First-principles data

amorphous SiO₂ surface with 4.1 OH groups per nm², band of the bend of OH bonded to Si (mixed with the antisymmetric Si-O stretch of OH bonded to Si; the 3rd highest in wavenumber of 3 such; one mode per cell) at the reacting site before the step O-H* + (O)2Hf(C5H5)(NMe2)* → (O)3Hf(C5H5)* + HNMe2 (earlier: HfCp(NMe2)3 binds at O-H and loses NMe2 as HNMe2, then the grafted group loses NMe2 as HNMe2 to another O-H), slab model with a cell area of 1.5 nm² by rev-vdW-DF2 (remark: not checked against measurements; one small patch, and a learned potential made the glass) → infrared intensity I⊥ (per cell, field perpendicular to the surface plane) 10 km/mol
AlN(10-10), with one NH2 on each top Al and one H on each top N, band of the torsion of CH3 bonded to N (mixed with the skeletal bend at Hf bonded to five N; rock of CH3 bonded to N; one mode per cell) at the reacting site after the step N-H* + Hf(NMe2)4 → N-Hf(NMe2)3* + HNMe2, 0.9 nm² cell by r²SCAN+rVV10 (remark: not checked against measurements; noisy force constants; the product may have lower forms; less sure, as it couples to atoms that were held) → infrared intensity I⊥ (per cell, field perpendicular to the surface plane) 3.1 km/mol
bare Si(001) slab with the (2×1) reconstruction, band of the antisymmetric Si-Cl stretch of Cl bonded to Si (one mode per cell) at the reacting site after the step SiCl2(g) → SiCl2* (at neighbouring atoms of two dimers in one row (bare Ge and bare Ge)), slab model with a cell area of 2.4 nm² by rev-vdW-DF2 (remark: not checked against measurements; the product may have lower forms) → infrared intensity I⊥ (per cell, field perpendicular to the surface plane) 54 km/mol
(2×1)-reconstructed Ge(100) surface with each dimer capped by one OH and one H and all OH on the same side of the row, band of the umbrella of CH3 bonded to N (3 modes per cell) at the reacting site after the step O-H* + Hf(NEtMe)4 → O-Hf(NEtMe)3* + HNEtMe, slab model with a cell area of 1.3 nm² by PBEsol (remark: not checked against measurements; the product may have lower forms) → infrared intensity I⊥ (per cell, field perpendicular to the surface plane) 0.2 km/mol
TiN(111) capped by a complete O layer occupying the sites the next N layer would take, one O in three bearing H, band of the symmetric Si-C stretch of CH3 bonded to Si (one mode per cell) at the reacting site after the step O-H* + SiMe3(NMe2) → O-SiMe3* + HNMe2, slab model with a cell area of 0.9 nm² by r²SCAN+rVV10 (remark: not checked against measurements; an idealized termination; the product may have lower forms) → infrared intensity I⊥ (per cell, field perpendicular to the surface plane) 2.4 km/mol
β-Si3N4(0001) with 6.0 NH2 and 6.0 NH per nm², band of the rock of NH2 bonded to Si (mixed with the bend of NH bonded to two Si; the lower in wavenumber of 2 such; one mode per cell) at the reacting site before the step N-MoF5* + N2H4 → N-MoF4(NHNH2)* + HF (earlier: MoF6 binds at N-H and loses F as HF; one surface proton had also moved), 1.5 nm² cell by r²SCAN+rVV10 (remark: not checked against measurements) → infrared intensity I⊥ (per cell, field perpendicular to the surface plane) 0.5 km/mol
hydroxylated monoclinic HfO2(-111), with 2.3 terminal OH and 2.3 bridging OH per nm², band of the symmetric Hf-O stretch of O bonded to two Hf and Mo (mixed with the antisymmetric Mo-F stretch of F bonded to Hf and Mo; Hf-O stretch of OH bonded to two Hf; one mode per cell) at the reacting site before the step O-MoF5* + H2O → O-MoF4(OH)* + HF (earlier: MoF6 binds at O-H and loses F as HF), 1.3 nm² cell by PBEsol (remark: not checked against measurements; other bonds also changed, which the equation doesn't show; less sure, as it couples to atoms that were held; rough, from few k-points) → sum of the two in-plane components of the infrared intensity per cell 58 km/mol
H-terminated 4H-SiC(0001) (one H per surface Si atom), band of the rock of CH3 bonded to Si (the 3rd highest in wavenumber of 3 such; one mode per cell) at the reacting site after the step Si-H* + SiMe3(NMe2) → Si-SiMe3* + HNMe2, slab model with a cell area of 1.0 nm² by rev-vdW-DF2 (remark: not checked against measurements; the product may have lower forms) → infrared intensity I⊥ (per cell, field perpendicular to the surface plane) 0.0 km/mol
amorphous InGaZnO₄ surface with 6.9 OH groups per nm², band of the Al-O stretch of O bonded to Al, Ga and In (mixed with the Ga-O stretch of O bonded to Al, Ga and In; the higher in wavenumber of 2 such; one mode per cell) at the reacting site after the step O-H* + O-AlMe2* → (O)2AlMe* + CH4 (earlier: AlMe3 monomer binds at O-H and loses Me as CH4), slab model with a cell area of 1.2 nm² by rev-vdW-DF2 (remark: not checked against measurements; one small patch, and a learned potential made the glass; the product may have lower forms) → infrared intensity I⊥ (per cell, field perpendicular to the surface plane) 40 km/mol
hydroxylated α-Al2O3(0001), with 15.3 bridging OH per nm², band of the antisymmetric deformation of CH3 bonded to Si (6 modes per cell) at the reacting site before the step O-SiMe3* + AlMe3 → O-AlMe2* + SiMe4 (earlier: SiMe3(NMe2) binds at O-H and loses NMe2 as HNMe2), 1.4 nm² cell by PBEsol (remark: not checked against measurements; rough, from few k-points) → sum of the two in-plane components of the infrared intensity per cell 3.9 km/mol
hydroxylated h-La₂O₃(0001) (10.0 OH nm⁻²), band of the Mo-O stretch of O bonded to La and Mo (one mode per cell) at the reacting site after the step O-H* + MoO2Cl2 → O-MoO2Cl* + HCl, slab model with a cell area of 1.2 nm² by PBEsol (remark: not checked against measurements; one of several forms of this termination; the product may have lower forms) → infrared intensity I⊥ (per cell, field perpendicular to the surface plane) 16 km/mol
clean Ru(0001), band of the C-C stretch of CH bonded to two C and Ru (mixed with the C-C stretch of CH bonded to two C; the lower in wavenumber of 2 such; one mode per cell) at the reacting site before the step C5H5* + H* → CpH (earlier: CpH dissociates at a bond to H), slab model with a cell area of 1.0 nm² by PBEsol (remark: not checked against measurements) → infrared intensity I⊥ (per cell, field perpendicular to the surface plane) 1.2 km/mol
clean β-Ga₂O₃(010) slab, band of the antisymmetric C-H stretch of CH3 bonded to Si (4 modes per cell) at the reacting site after the step SiMe3(NMe2) → SiMe3* + NMe2*, slab model with a cell area of 1.4 nm² by PBEsol (remark: not checked against measurements; the product may have lower forms; rough, from few k-points) → sum of the two in-plane components of the infrared intensity per cell 57 km/mol
clean Al(111), band of the C-C stretch of CH bonded to two C and Ru (mixed with the bend of CH bonded to two C and Ru; the higher in wavenumber of 2 such; 2 modes per cell) at the reacting site after the step RuCp2 → Ru(C5H5)* + C5H5*, slab model with a cell area of 1.1 nm² by PBEsol (remark: not checked against measurements; the product may have lower forms) → infrared intensity I⊥ (per cell, field perpendicular to the surface plane) 0.1 km/mol
bare InAs(110) surface with no adsorbates, band of the Hf-Cl stretch of Cl bonded to Hf (the lower in wavenumber of 2 such; one mode per cell) at the reacting site after the step HfCl4 → HfCl3* + Cl*, slab model with a cell area of 1.6 nm² by PBEsol (remark: not checked against measurements; the product may have lower forms) → infrared intensity I⊥ (per cell, field perpendicular to the surface plane) 0.0 km/mol
bare Mo(110), band of the symmetric Mo-O stretch of O bonded to C and two Mo (2 modes per cell) at the reacting site after the step Ru(dmbd)(CO)3 → Ru(dmbd)(CO)2* + CO* (dmbd = 2,3-dimethylbutadiene), 1.1 nm² cell by PBEsol (remark: not checked against measurements; the product may have lower forms) → infrared intensity I⊥ (per cell, field perpendicular to the surface plane) 0.2 km/mol